| crystal | space group | system | functional | HSE06 hole conductivity mass m*_cond [m_0] |
|---|---|---|---|---|
| orthorhombic Al₅As₃Se₂S | Pmm2 | carriers: both | a thermal average over PBEsol's bands (fitted to HSE06's, with spin-orbit coupling) | 0.444 |